First-principles data

Compound, Symmetry, Theory, Result
Ba₂CaLu₂O₆, "I4/mmm, No. 139", r2SCAN, net magnetization 0.00 μ_B/atom
LaMn3Cr4O12, P1, r2SCAN+U, mean atomic volume 10.3 Å^3/atom